Calculated properties

Within RPBE//rev-vdW-DF2, the dissociation of adsorbed MoH into adsorbed Mo and H on Mo(111) (remark: this method puts whole depositions too far uphill) is found to have a ΔE<sub>rxn</sub> (species adsorbed separately) of 0.08 eV.

the reaction Ru(CH2CHCHCH2)(PhEt)* → Ru(PhEt)* + CH2CHCHCH2* on Ru(0001) (PhEt: ethylbenzene) was studied in RPBE//rev-vdW-DF2 (remark: this method puts whole depositions too far uphill), where its ΔE<sub>rxn</sub> (species adsorbed separately) equals -1.30 eV.

The reaction C(CH3)3* → H* + CH2C(CH3)2(g) (β-hydride elimination; the group's β H atom goes to the Si atom that bore the alkyl) at the two atoms of one dimer (Si-C(CH3)3 and Si-H) on otherwise H-covered Si(001)-2×1 (2.36 nm² cell) was studied in r2SCAN+rVV10 (remark: not checked against measurements), where its E<sub>rxn</sub> to fully separated products equals 1.35 eV.

Within HSE06-D3(BJ)//r2SCAN+rVV10, the etch step (*O)3Si(OH) + H2O(g) → (*O)2Si(OH)2 + *OH (H2O breaking the Si-O back bond) on amorphous SiO<sub>2</sub> with 1.4 × 10¹⁴ free OH groups/cm² (at the Si that starts bonded to O at 1.62, O at 1.64, O at 1.64 and O at 1.66 Å, whose 1.66 Å bond breaks, 1.45 nm² cell) (remark: not checked against measurements; one patch of a glass that a learned potential made; one site of one small amorphous model; other bonds change too; the surface is metastable, as it has a lower form) is found to have a relative energy of the product (separated reactants = 0) of -1.92 eV.

Within optB88-vdW//rev-vdW-DF2, CCHCH<sub>2</sub>CCCH<sub>2</sub>CH<sub>2</sub>CO(a) → CCHCHCCCH<sub>2</sub>CH<sub>2</sub>CO(a) + H(a) on the Ir(211) facet (remark: not checked against measurements) is found to have a ΔE<sub>rxn</sub> (species adsorbed separately) of -0.58 eV.

Within optB88-vdW//rev-vdW-DF2, the reaction (MeCp)* + O* → cyclo[C(CH2)CHCHCHCH]* + OH* on Rh(211) (remark: not checked against measurements) is found to have a ΔE<sub>rxn</sub> (species adsorbed separately) of -0.39 eV.

the reaction RuH* → Ru* + H* on Ru/Si-terminated CsCl-type RuSi(110) was studied in optB88-vdW//rev-vdW-DF2 (remark: this method puts whole depositions too far uphill), where its ΔE<sub>rxn</sub> (species adsorbed separately) equals 0.24 eV.

Within rev-vdW-DF2, WCl<sub>6</sub>* + Si(CH<sub>3</sub>)<sub>3</sub>* → WCl<sub>5</sub>* + SiCl(CH<sub>3</sub>)<sub>3</sub>* on W(110) (remark: this method puts whole depositions too far uphill) is found to have a ΔE<sub>rxn</sub> (species adsorbed separately) of -2.45 eV.

the decomposition of adsorbed Mo(NH₃)(CO)₃ to adsorbed Mo(CO)₃ and NH₃ over the Mo/N-terminated (001) surface of β-Mo₂N was studied in optB88-vdW//rev-vdW-DF2 (remark: this method puts whole depositions too far uphill; the program warned about an electronic state), where its ΔE<sub>rxn</sub> (species adsorbed separately) equals 0.20 eV.